Calculated properties

According to transition-state theory on optB88-vdW//r2SCAN+rVV10 (no better than guessing on published processes), the initial uptake of tricarbonyl(trimethylenemethane)ruthenium after the inhibitor (dimethylamino)trimethylsilane (100 Pa; a layer with a one-molecule gap in each cell wherever it stays) on bare Ru(0001) versus amorphous Si3N4 with 4.3 F and 4.3 NH per nm² (precursor at 10 Pa) (remark: r2SCAN+rVV10 missed its lab check on sticking probabilities; first steps on ideal surfaces, not a film's selectivity; one patch of a glass that a learned potential made; the limits are for a further step that takes 1 s or no time; the slab has a lower form; this approach missed its lab check on selectivity; uptake on Ru(0001) may be too high; uptake on fluorinated Si3N4 may be too low) has a lower limit of log10 of the uptake rate on Ru(0001) over that on fluorinated Si3N4 (250 °C) of 10.9, a lower limit of log10 of the uptake rate on Ru(0001) over that on fluorinated Si3N4 (350 °C) of 9.9, a upper limit of log10 of the uptake rate on Ru(0001) over that on fluorinated Si3N4 (250 °C) of 13.4 and a upper limit of log10 of the uptake rate on Ru(0001) over that on fluorinated Si3N4 (350 °C) of 12.7.